Simulation summary

bare CoSi2(111) slab whose topmost trilayer is Si–Co–Si, intact adsorbed WOCl4, coverage 0.91 per nm² by r²SCAN on r²SCAN+rVV10 geometries (remark: partly dissociated, with a bond stretched by over 18%; at best metastable, as a reacted form is lower) => work function with the adsorbate 5.39 eV
fully oxygen-covered TiN(111), with the O adatoms extending the N sublattice and a third of them carrying H, reacted Hf(NMe2)4 (turned into C8H27HfN4 (with H3 from the slab, on O)), coverage 0.62 per nm² by r²SCAN on r²SCAN+rVV10 geometries (remark: an idealized termination; other products may be lower) => work function with the adsorbate 2.09 eV
Ir(111) with one fcc-bound O atom per four top-layer Ir atoms (2×2 periodicity), intact adsorbed SiH3, coverage 0.98 per nm² by r²SCAN on r²SCAN+rVV10 geometries (remark: at best metastable, as a reacted form is lower) => work function with the adsorbate 5.82 eV
clean Al(111), reacted RuO4 (split into O3Ru (on Al) and O (on Al)), coverage 0.91 per nm² by r²SCAN on r²SCAN+rVV10 geometries (remark: other products may be lower) => work function with the adsorbate 4.56 eV
clean Pt(111), adsorbed product of the step ZnEt* → Zn* + Et* (earlier: ZnEt2 dissociates at its bond to Et), coverage 0.94 per nm² by r²SCAN on r²SCAN+rVV10 geometries (remark: the program warned about the relaxation's electronic state; the product may have lower forms) => work function with the adsorbate 4.63 eV
bare Ru(0001), intact adsorbed (3-aminopropyl)triethoxysilane, coverage 0.63 per nm² by r²SCAN on r²SCAN+rVV10 geometries => work function with the adsorbate 3.13 eV
clean Mo(110), intact adsorbed H2Se, coverage 0.89 per nm² by r²SCAN on r²SCAN+rVV10 geometries (remark: at best metastable, as a reacted form is lower) => work function with the adsorbate 4.07 eV